crystal; symmetry; system; functional; N(E) within ~0.4 eV of E_F [states/eV per atom]; E_strain [meV/atom]; uniaxial normal stress (compression negative) [GPa]
Ta₃O₈; Pmma, #51; +0.75% [010] uniaxial strain; DFT-r2SCAN; 0.417; 1.463; 4.527